Computed values

Eu2PdPtGe6 [Amm2] by DFT (PBEsol) → lowest optical phonon at the zone centre (negative if imaginary) 69.44 cm⁻¹
MgB [R-3m] by PET-OMAD-S (machine-learned potential) → bulk modulus 98 GPa
TaCuAl [Imma] by HSE06 hybrid DFT → density of states within about 0.2 eV of the Fermi level 0.399 states/eV per atom
MgLaPd2Al [I-4m2] by HSE06 hybrid DFT → formation energy -0.9 eV/atom